Calculated properties

| formula | symmetry | method | remark | magnetic moment [Bohr magnetons per atom] |
|---|---|---|---|---|
| Pd2Sr3P3 | #63 | r2SCAN meta-GGA | - | 0.00 |
| LaSr8Ba23O32 | #123 | r2SCAN0 | - | 0.00 |
| SrTlCl3 | #63 | r2SCAN+rVV10 | - | 0.00 |
| CaMg28CoCr2O32 | Fmm2 | HSE06 hybrid DFT | the magnetic order is undecided | 0.14 |
| In3Au2Li3 | #160 | r2SCAN meta-GGA | - | 0.00 |
| SmKO2 | #166 | r2SCAN meta-GGA | 4f moments left out | 0.00 |
| Hf2ScN2 | #71 | r2SCAN meta-GGA | - | 0.00 |
| cubic SrTiO3 | Pm-3m | r2SCAN+U | - | 0.00 |
| Zr5Sb3 | #193 | r2SCAN+rVV10 | the magnetic order is undecided | 0.16 |
| Cu6GeWS8 | #186 | r2SCAN meta-GGA | - | 0.00 |
| V7(PO4)6 | P-1 | r2SCAN+U | - | 0.00 |
| InBi3S6 | #160 | rev-vdW-DF2 | - | 0.00 |
| Er2Pd2Pt4B | P4/mmm | r2SCAN meta-GGA | 4f moments left out | 0.00 |
| Be4CdTe5 | #119 | r2SCAN+rVV10 | - | 0.00 |
| Ni6ZnGa8 | Pm-3m | r2SCAN meta-GGA | - | 0.00 |
| Sc6Rh5 | I4/mmm | r2SCAN meta-GGA | the magnetic order is undecided | 0.13 |